DFT-PBEsol run on AlNbC in R3m finished: Debye temperature from elastic wave velocities = 683.7 K
DFT-r2SCAN run on hcp Mg in P63/mmc, #194 (remark: doubtful) finished: room-temperature resistivity = 4.2 μΩ cm; vs experiment: resistivity = 4.5 μΩ cm (HCP, 298 K)
revPBE+D3(BJ) run on rutile SnO2 finished: directionally averaged hole effective mass (harmonic mean) = 1.503 m_e
DFT-PBEsol run on tin germanide Sn2Ge in Fm-3m, #225 finished: D(E) averaged from about 0.2 eV below to about 0.2 eV above EF = 0.397 states/eV per atom, ⟨vF⟩ = 9.580 10⁵ m/s